Simulation summary

Compound & System & Theory & Remark & Result \\
\hline
ZnMe2 adsorbed on Si(100)-(2×1), with one OH and one H on each dimer, and every OH on the same side of the row & adsorbed without dissociation, 0.85/nm² & r²SCAN+rVV10 & not checked against measurements & adsorbate binding energy Eb (more negative = stronger binding) -0.56 eV \\
O-covered Pt(111) at a coverage of 15.0 O atoms/nm², starting from the clean surface & reaction O(g) → O(surface), cell area 0.80 nm² & RPBE//r²SCAN+rVV10 & r2SCAN+rVV10 missed its lab check; a rebuilt layer, which a real surface needn't reach; r2SCAN+rVV10's magnetism here may be an artefact & ΔEr averaged over coverage from 0 to this value -3.30 eV \\
Cu2O(100) with 5.6 bridging OH per nm² (a model of copper's native oxide) & reaction O-H* + Ti(NMe2)4 → O-Ti(NMe2)3* + HNMe2 (Ti(NMe2)4 = tetrakis(dimethylamido)titanium), 1.43 nm² cell & HSE06-D3(BJ)//r²SCAN+rVV10 & r2SCAN+rVV10 missed its lab check on barriers & activation barrier from the adsorbed state 0.28 eV; TS energy relative to separated reactants -0.96 eV \\
amorphous HfO2 with 6.7 OH per nm² & RuO4 adsorbed, 1.19 nm² cell & r²SCAN+rVV10 & a structure isn't fully relaxed; one patch of a glass that a learned potential made & dipole moment change per cell upon adsorption (positive end outward = positive) -0.08 e Å; vibrational zero-point term in the adsorption energy 0.01 eV; harmonic adsorption entropy at 250 °C and 1 bar -149 J/(mol K) \\